VCrO3 [R-3c], disordered solid solution by r2SCAN+U -> E_form -2.44 eV atom⁻¹
Ta4MoFe [P4/mmm], (100) surface, ending in half a plane of Ta2Mo over Ta2Fe by r2SCAN -> work function φ 3.49 eV
monoclinic Cl2 O2 Pb2 Sr1 [C2/m] by r2SCAN+rVV10 -> nearest-neighbour Pb–O distance 2.27 Å, nearest-neighbour Sr–O distance 2.43 Å, nearest-neighbour Sr–Cl distance 2.87 Å
CaAuSb [P63/mmc], (0001) surface, ending in half a plane of Ca over AuSb by r2SCAN -> Ca surface-atom displacement along the outward normal, referenced to the slab center -0.56 Å